Computed values

triclinic Fe2Co4NiPd3 (P1) by PET-OMat-S (machine-learned potential) → bulk modulus 155 GPa
orthorhombic V3IrRh (Cmmm) by MACE-MPA-0 (machine-learned potential) → bulk modulus 196 GPa
tetragonal AgAlSiTe4 (I-4) by MACE-MPA-0 (machine-learned potential) → bulk modulus 28 GPa
monoclinic ScIn2Ga4AlAs8 (Pm) by PET-OMat-S (machine-learned potential) → bulk modulus 55 GPa